| Crystal | Symmetry | Method | Remark | Formation energy from the elements [eV atom⁻¹] |
|---|---|---|---|---|
| rhombohedral Ge2Bi4Se3Te5 | R3m | DFT (LDA) | - | -0.2 |
| monoclinic NiFe | C2/m | DFT-PBE | - | 0.0 |
| orthorhombic TmCr5Ga7 | Imm2 | DFT-PBE | - | -0.1 |
| Ti2RuFeO6 | R3 | DFT-PBEsol | - | -2.2 |
| orthorhombic Ca3Ni4Bi8 | Pbam | DFT-PBE | - | -0.3 |
| hexagonal copper aluminum disulfide | P6_3/mmc | DFT-PBE | - | -0.7 |
| In2NP | P-6m2 | DFT-PBEsol | doubtful: it includes the strain energy of another functional's geometry | 0.7 |
| monoclinic Ga3AlO6 | Cm | MACE-MPA-0 (machine-learned potential) | - | -2.3 |
| trigonal PbSnCO | P3m1 | SevenNet-l3i5 (machine-learned potential) | doubtful: it includes the strain energy of another functional's geometry | 0.0 |
| GaAl2Sb3 | P3m1 | PET-OMat-S (machine-learned potential) | - | -0.1 |
| trigonal Cu2SSe | P3m1 | PW91 | - | -0.2 |
| tetragonal TaNb2AsO10 | P4mm | DFT-PBEsol | - | -2.2 |